Q: What does DFT-r2SCAN give for Fe2B in I4/mcm, tetragonal?
A: The net magnetic moment μ is 1.5 Bohr magnetons per atom.
Measurements on it find a saturation moment per atom of 1.27 μB (CuAl2 type).

Task: estimate the DFT-PBEsol result for CsCl-type CoTi.
Answer: net magnetic moment μ 0.4 Bohr magnetons per atom

Q: What does DFT-PBE give for a (110)-oriented film of NiFeBeSi (about 8 Å thick, with Zn for the outermost Be) (remark: doubtful)?
A: The net magnetic moment μ is 0.1 Bohr magnetons per atom.

Q: What does DFT-r2SCAN give for AlCr3O4Cl4 in Amm2, orthorhombic?
A: The net magnetic moment μ is 0.8 Bohr magnetons per atom.

Task: estimate the DFT-r2SCAN result for tetragonal Fe2As(100) surface (3.7 Å film).
Answer: net magnetic moment μ 2.0 Bohr magnetons per atom

Q: What does DFT-r2SCAN give for Fe2BiTiO6 in R3, rhombohedral (remark: not the ground state)?
A: The net magnetic moment μ is 0.9 Bohr magnetons per atom.

Task: estimate the DFT-r2SCAN result for a sheet of Cr3CoS4Br4.
Answer: net magnetic moment μ 0.7 Bohr magnetons per atom

Q: What does DFT-PBEsol give for CuNiCo(11-20) surface in P3m1, trigonal (3.7 Å film)?
A: The net magnetic moment μ is 0.8 Bohr magnetons per atom.